Computed values

At the PBEsol on r²SCAN+rVV10 geometries level, a free-standing (101) film of 8 cation layers cut from polar orthorhombic (Pca21) ZrO2 (polar axis c, 1×2 cell, with 3 × (OH⁻ added on the positive face and H⁺ added on the negative face) per 74 Å² cell) (remark: not checked against measurements; includes the effect of the field from its faces' net charge) shows a surface excess energy per unit area relative to the parent crystal and gaseous H$_2$O at 0 K, averaged over both sides of 1.018 J/m², an E$_{form}$ from bulk monoclinic P21/c and free molecular H$_2$O at 0 K of 346.9 meV per cation and a H$_2$O adsorption energy per pair of charges placed on the faces, relative to the clean slab (negative if exothermic) of -2.362 eV.